r2SCAN gives TaS2 [R3m] a √⟨v_F²⟩ of 4.64 10⁵ m/s, a plasma frequency for light polarized along a of 4.66 eV, an unscreened plasma frequency along b of 4.66 eV, a c-axis plasma frequency of 0.63 eV and a r2SCAN mean in-plane plasma frequency ωp,∥ of 4.66 eV. r2SCAN gives Hf3ZrN4 [Pm-3m] a √⟨v_F²⟩ of 10.94 10⁵ m/s, a plasma frequency for light polarized along a of 9.03 eV, an unscreened plasma frequency along b of 9.03 eV and a c-axis plasma frequency of 9.03 eV. r2SCAN predicts that LiPt2Al4 [P4/mmm] has a √⟨v_F²⟩ of 10.21 10⁵ m/s, a plasma frequency for light polarized along a of 7.45 eV, an unscreened plasma frequency along b of 7.45 eV and a c-axis plasma frequency of 6.79 eV. r2SCAN predicts that Ag3GaAl4 [R-3m, no. 166] has a √⟨v_F²⟩ of 10.63 10⁵ m/s, a plasma frequency for light polarized along a of 7.93 eV, an unscreened plasma frequency along b of 7.93 eV and a c-axis plasma frequency of 5.97 eV. r2SCAN predicts that RhGe2 [Fm-3m, no. 225] has a √⟨v_F²⟩ of 8.30 10⁵ m/s, a plasma frequency for light polarized along a of 6.33 eV, an unscreened plasma frequency along b of 6.33 eV and a c-axis plasma frequency of 6.33 eV. r2SCAN gives rocksalt ZrC a √⟨v_F²⟩ of 6.52 10⁵ m/s, a plasma frequency for light polarized along a of 3.30 eV, an unscreened plasma frequency along b of 3.30 eV and a c-axis plasma frequency of 3.30 eV. r2SCAN predicts that ordered CuSiAs1.5P0.5 [Pmn21, no. 31] has a √⟨v_F²⟩ of 4.17 10⁵ m/s, a plasma frequency for light polarized along a of 3.91 eV, an unscreened plasma frequency along b of 2.98 eV and a c-axis plasma frequency of 2.77 eV. r2SCAN predicts that Bi3S4 [R-3m, no. 166] has a √⟨v_F²⟩ of 5.34 10⁵ m/s, a plasma frequency for light polarized along a of 3.47 eV, an unscreened plasma frequency along b of 3.47 eV and a c-axis plasma frequency of 0.69 eV. r2SCAN predicts that MgHf3N4 [Pm-3m, no. 221] has a √⟨v_F²⟩ of 11.70 10⁵ m/s, a plasma frequency for light polarized along a of 6.71 eV, an unscreened plasma frequency along b of 6.71 eV and a c-axis plasma frequency of 6.71 eV. r2SCAN predicts that PtAu4 [I4/m, no. 87] has a √⟨v_F²⟩ of 10.55 10⁵ m/s, a plasma frequency for light polarized along a of 7.29 eV, an unscreened plasma frequency along b of 7.29 eV and a c-axis plasma frequency of 7.07 eV. r2SCAN gives NbAu4 [I4/m, no. 87] a √⟨v_F²⟩ of 4.17 10⁵ m/s, a plasma frequency for light polarized along a of 3.07 eV, an unscreened plasma frequency along b of 3.07 eV and a c-axis plasma frequency of 3.77 eV. r2SCAN gives MgAu4Zn3 [R-3m] a √⟨v_F²⟩ of 13.93 10⁵ m/s, a plasma frequency for light polarized along a of 8.68 eV, an unscreened plasma frequency along b of 8.68 eV and a c-axis plasma frequency of 8.06 eV. r2SCAN predicts that GaGe2 [I41/amd, no. 141] has a √⟨v_F²⟩ of 7.96 10⁵ m/s, a plasma frequency for light polarized along a of 5.12 eV, an unscreened plasma frequency along b of 5.12 eV and a c-axis plasma frequency of 3.59 eV. r2SCAN predicts that NbIn4 [Im-3m] has a √⟨v_F²⟩ of 4.85 10⁵ m/s, a plasma frequency for light polarized along a of 2.76 eV, an unscreened plasma frequency along b of 2.76 eV and a c-axis plasma frequency of 2.76 eV. r2SCAN predicts that V3P2S [P63/mmc, no. 194] has a √⟨v_F²⟩ of 3.18 10⁵ m/s, a plasma frequency for light polarized along a of 2.59 eV, an unscreened plasma frequency along b of 2.59 eV and a c-axis plasma frequency of 2.58 eV. r2SCAN predicts that Cu4Zn3Ga [Im-3m, no. 229] has a √⟨v_F²⟩ of 12.93 10⁵ m/s, a plasma frequency for light polarized along a of 8.49 eV, an unscreened plasma frequency along b of 8.49 eV and a c-axis plasma frequency of 8.49 eV. r2SCAN predicts that TlSe [I4/mmm, no. 139] has a √⟨v_F²⟩ of 10.34 10⁵ m/s, a plasma frequency for light polarized along a of 7.21 eV, an unscreened plasma frequency along b of 7.21 eV and a c-axis plasma frequency of 2.88 eV. r2SCAN gives CdIn2Sn [P4/mmm, no. 123] a √⟨v_F²⟩ of 13.74 10⁵ m/s, a plasma frequency for light polarized along a of 9.21 eV, an unscreened plasma frequency along b of 9.21 eV and a c-axis plasma frequency of 9.51 eV. r2SCAN predicts that Ta3Te4 [P63/m, no. 176] has a √⟨v_F²⟩ of 2.98 10⁵ m/s, a plasma frequency for light polarized along a of 0.68 eV, an unscreened plasma frequency along b of 0.68 eV, a c-axis plasma frequency of 3.25 eV and a maximum-to-median ratio of the three plasma frequency components, calculated with r2SCAN of 4.8.